Calculated properties

| Formula | Symmetry | Case | Theory | Remark | Surface energy σ [J m-2] | experiment |
|---|---|---|---|---|---|---|
| (11-20) Ga2CO surface | R3m | 6.6 Å thick | SevenNet-l3i5 (machine-learned potential) | - | 1.16 | - |
| (001) face-centered cubic Co surface | - | 14.1 Å thick | PBEsol | doubtful: it includes the strain energy of another functional's geometry | 2.94 | Co (Fm-3m): mean surface energy = 2.282 J/m² (high temperature, near melting point) |